1. LiMn$_{2}$Zn$_{2}$P$_{3}$ (Imm2, no. 44): r2SCAN+rVV10 density 4.17 g/cm³, energy above competing phases 33 meV/atom, cohesive energy 3.32 eV/atom
2. NO$_{3}$Cl (P2$_{1}$, no. 4): rev-vdW-DF2 formation energy -0.19 eV/atom
3. NaSbBr$_{6}$ (R-3, no. 148): r2SCAN+rVV10 density 4.22 g/cm³, energy above competing phases 36 meV/atom, cohesive energy 2.37 eV/atom
4. Mg$_{3}$OI$_{4}$ (Ima2, no. 46): PBE density 2.98 g/cm³, energy above competing phases 99 meV/atom, cohesive energy 2.98 eV/atom
5. Ba$_{2}$MnTeO$_{6}$ (Fm-3m, no. 225): HSE06 calculated least direct gap 2.56 eV, density 6.62 g/cm³
6. Co3NaO6 (Cm, no. 8): r2SCAN+rVV10 formation energy -1.37 eV/atom
7. Ba$_{5}$Co$_{5}$O$_{14}$ (C2, no. 5): r2SCAN+U (remark: the magnetic order is undecided) largest atomic moment 2.89 μB, magnetisation 0.32 T, lead of parallel spins over the best other order 0.0 meV per magnetic atom
8. Ag6HgO8 (Fm-3m): r2SCAN density 6.62 g/cm³, energy above competing phases 42 meV/atom, cohesive energy 2.83 eV/atom, states at Fermi level 0.53 per eV per atom
9. SbPoCl (P6$_{3}$mc, no. 186): r2SCAN+rVV10 formation energy -0.52 eV/atom
10. LiCo3O6 (C2/m): r2SCAN+U formation energy -1.21 eV/atom
11. Zr$_{2}$Br$_{3}$Cl$_{3}$ (Pmmn, no. 59): r2SCAN+rVV10 calculated band gap 0.40 eV
12. KCuFe2O4 (C2): r2SCAN magnetic moment 0.00 μB/atom
13. ω-WB$_{2}$: r2SCAN shear modulus 239.4 GPa, Young's modulus 581 GPa
14. NaMn$_{2}$F$_{5}$ (P-42m, no. 111): r2SCAN formation energy -2.62 eV/atom
15. AlOF (Pmmn, no. 59): r2SCAN+D4 density 3.50 g/cm³, energy above competing phases 74 meV/atom
16. NiBaO2 (Cmcm, no. 63): r2SCAN+rVV10 density 6.14 g/cm³, energy above competing phases -68 meV/atom, cohesive energy 5.32 eV/atom
17. K3Ag3Bi2 (R-3m): HSE06 calculated band gap 1.48 eV
18. KVO(PO$_{4}$) (Pna2$_{1}$, no. 33): r2SCAN+U calculated least direct gap 1.28 eV
19. CsTlSn$_{2}$Po$_{6}$ (P1, no. 1): HSE06 calculated least direct gap 0.83 eV
20. Y(CO3)(OH)·H2O (Cc): r2SCAN+rVV10 volume 9.6 Å³/atom
21. LiInSn$_{2}$ (P4$_{3}$2$_{1}$2, no. 96): r2SCAN formation energy -0.04 eV/atom
22. ε-ZrH$_{2}$ (I4/mmm, no. 139): r2SCAN formation energy -0.63 eV/atom [experimental value: formation enthalpy -40.4 kcal/mol (single crystal, 298.15 K)]
23. Rb2AuF4 (P21/c): PBE density 4.59 g/cm³, energy above competing phases 83 meV/atom, cohesive energy 3.28 eV/atom
24. LuPdGe (Imm2): r2SCAN density 10.60 g/cm³, energy above competing phases -51 meV/atom, cohesive energy 5.10 eV/atom, states at Fermi level 0.33 per eV per atom